Computed values

compound & space group & system & method & remark & result \\
\hline
AlAs & F-43m & in compression along [100], other stresses relaxed & r2SCAN meta-GGA & - & energy increase ΔE over the unstrained state at 24% compressive strain 242.0 meV/atom; energy increase ΔE over the unstrained state at 26% compressive strain 276.6 meV/atom; energy increase ΔE over the unstrained state at 28% compressive strain 312.1 meV/atom; energy increase ΔE over the unstrained state at 30% compressive strain 348.7 meV/atom \\
strontium fluoride & #225 & fluorite phase, (001)[110] shear deformation with the remaining strain components free to relax & r2SCAN meta-GGA & - & strain energy at 21% shear strain 68.0 meV/atom \\
TiN & Fm-3m & ordered alloy with Mn on 1 of 8 Ti sites, neutral Ti7MnN8 cell of symmetry Fm-3m, in tension along [100], other stresses relaxed & r2SCAN meta-GGA & - & elastic strain energy per atom under a tensile strain of 15% 183.7 meV/atom; elastic strain energy per atom under a tensile strain of 17.5% 227.1 meV/atom; elastic strain energy per atom under a tensile strain of 20% 269.3 meV/atom \\
MoP & P-6m2 & WC-type structure, in tension along [0001], other stresses relaxed & r2SCAN meta-GGA & past the first instability in r2SCAN & elastic strain energy per atom under a tensile strain of 32.5% 881.6 meV/atom; elastic strain energy per atom under a tensile strain of 35% 972.8 meV/atom; elastic strain energy per atom under a tensile strain of 37.5% 1064.2 meV/atom; elastic strain energy per atom under a tensile strain of 40% 1154.6 meV/atom; elastic strain energy per atom under a tensile strain of 42.5% 1242.3 meV/atom \\
nickel & #225 & pure shear stress on the (111) plane in the [1-10] direction & GGA-PBEsol & - & strain energy at 15.8% shear strain 51.2 meV/atom; strain energy at 17.5% shear strain 59.0 meV/atom \\
copper & #225 & ordered alloy with Al substituting for 1 of 16 Cu atoms, neutral Cu15Al cell of space group Im-3m, uniaxial tension along [110], other stress components relaxed & r2SCAN meta-GGA & - & elastic strain energy per atom under a tensile strain of 1% 0.5 meV/atom; elastic strain energy per atom under a tensile strain of 2.5% 2.9 meV/atom; elastic strain energy per atom under a tensile strain of 5% 9.9 meV/atom; elastic strain energy per atom under a tensile strain of 6.2% 14.1 meV/atom; elastic strain energy per atom under a tensile strain of 6.9% 16.4 meV/atom; elastic strain energy per atom under a tensile strain of 7.5% 18.3 meV/atom \\
titanium disilicide & #63 & C49, axes ordered a < c < b, [100] uniaxial tension, transverse and shear stresses relaxed & r2SCAN meta-GGA & past the first instability in r2SCAN & elastic strain energy per atom under a tensile strain of 15% 180.2 meV/atom; elastic strain energy per atom under a tensile strain of 17.5% 228.8 meV/atom; elastic strain energy per atom under a tensile strain of 20% 277.2 meV/atom; elastic strain energy per atom under a tensile strain of 22.5% 322.9 meV/atom \\
indium(III) phosphide & #216 & ordered alloy with Al substituting for 1 of 8 In atoms, neutral In7AlP8 supercell, space group F-43m, (111)[11-2] shear, all other stress components relaxed & r2SCAN meta-GGA & - & strain energy at 21% shear strain 77.2 meV/atom; strain energy at 24.5% shear strain 100.6 meV/atom; strain energy at 28% shear strain 125.8 meV/atom; strain energy at 31.5% shear strain 152.5 meV/atom; strain energy at 35% shear strain 180.2 meV/atom; strain energy at 38.5% shear strain 208.3 meV/atom \\
ruthenium metal & #194 & ordered alloy with Pb substituting for 1 of 16 Ru atoms, cell formula Ru15Pb, SG P-6m2, charge 0, tensile axis [0001], other σij = 0 & r2SCAN meta-GGA & run without spin, though a magnetic state lies lower at the highest stress & elastic strain energy per atom under a tensile strain of 1% 1.9 meV/atom; elastic strain energy per atom under a tensile strain of 2.5% 11.6 meV/atom; elastic strain energy per atom under a tensile strain of 5% 43.8 meV/atom; elastic strain energy per atom under a tensile strain of 7.5% 91.8 meV/atom; elastic strain energy per atom under a tensile strain of 8.8% 120.0 meV/atom; elastic strain energy per atom under a tensile strain of 10% 149.5 meV/atom \\
zirconium & #194 & pure shear stress on the (0001) plane in the [1-100] direction & r2SCAN meta-GGA & - & strain energy at 1.4% shear strain 0.5 meV/atom; strain energy at 3.5% shear strain 3.0 meV/atom; strain energy at 7% shear strain 11.6 meV/atom; strain energy at 10.5% shear strain 24.9 meV/atom; strain energy at 14% shear strain 41.7 meV/atom; strain energy at 15.8% shear strain 51.1 meV/atom \\
NiAl3 & Pnma & cementite-type structure, axes c < a < b, in tension along [010], other stresses relaxed & r2SCAN meta-GGA & past the first instability in r2SCAN & elastic strain energy per atom under a tensile strain of 12.5% 87.5 meV/atom; elastic strain energy per atom under a tensile strain of 13.5% 99.0 meV/atom; elastic strain energy per atom under a tensile strain of 15% 116.1 meV/atom; elastic strain energy per atom under a tensile strain of 17.5% 138.4 meV/atom \\
palladium monosilicide & #62 & MnP prototype, b < a < c setting, pure shear stress on (101) along [010], other strains free to relax & r2SCAN meta-GGA & - & strain energy at 15.8% shear strain 88.7 meV/atom; strain energy at 17.5% shear strain 102.3 meV/atom \\
platinum dialuminide & #225 & CaF2-type, under uniaxial tensile stress along [221] & r2SCAN meta-GGA & past the first instability in r2SCAN & elastic strain energy per atom under a tensile strain of 12.5% 94.7 meV/atom; elastic strain energy per atom under a tensile strain of 15% 129.2 meV/atom; elastic strain energy per atom under a tensile strain of 17.5% 166.8 meV/atom; elastic strain energy per atom under a tensile strain of 18.8% 186.0 meV/atom; elastic strain energy per atom under a tensile strain of 20% 205.2 meV/atom; elastic strain energy per atom under a tensile strain of 22.5% 244.9 meV/atom \\
silicon & #227 & ordered alloy with Te substituting for 1 of 16 Si atoms, neutral Si15Te supercell, space group R3m, (111)[11-2] shear, all other stress components relaxed & r2SCAN meta-GGA & the structure may change to another form before the highest stress; the cell distorts with no load, and only one orientation of that was followed; a metastable form, as the cell has a lower one with no load & strain energy at 31.5% shear strain 151.1 meV/atom; strain energy at 35% shear strain 184.3 meV/atom; strain energy at 38.5% shear strain 219.3 meV/atom; strain energy at 42% shear strain 255.4 meV/atom; strain energy at 45.5% shear strain 291.9 meV/atom \\
vanadium disilicide & #180 & C40 structure, (0001)[01-10] shear, all other stress components relaxed & r2SCAN meta-GGA & - & strain energy at 21% shear strain 230.6 meV/atom; strain energy at 22.8% shear strain 263.1 meV/atom; strain energy at 24.5% shear strain 290.1 meV/atom \\
tungsten & #229 & ordered alloy with Re substituting for 1 of 16 W atoms, charge-neutral W15Re cell with Pm-3m symmetry, uniaxial tensile loading along [100], all other stress components relaxed to zero & r2SCAN meta-GGA & - & elastic strain energy per atom under a tensile strain of 1% 2.0 meV/atom; elastic strain energy per atom under a tensile strain of 2.5% 12.2 meV/atom; elastic strain energy per atom under a tensile strain of 5% 46.6 meV/atom; elastic strain energy per atom under a tensile strain of 7.5% 98.9 meV/atom; elastic strain energy per atom under a tensile strain of 10% 163.2 meV/atom; elastic strain energy per atom under a tensile strain of 12.5% 233.1 meV/atom \\